Calculated properties

With HISS, we obtain for a substitutional arsenic atom neighboring a substitutional arsenic atom in diamond cubic silicon (N↑ − N↓ equivalent to 0 μB at q = +2 and 1 μB at q = +1) (remark: the pair isn't bound at some charges; such barriers missed their lab check, and real ones can be far lower) a Marcus capture barrier (electron capture at charge +2) of 0.16 eV, a classical capture barrier from the configuration-coordinate curves (hole capture at charge +1) of 0.19 eV and a Marcus capture barrier (hole capture at charge +1) of 0.23 eV.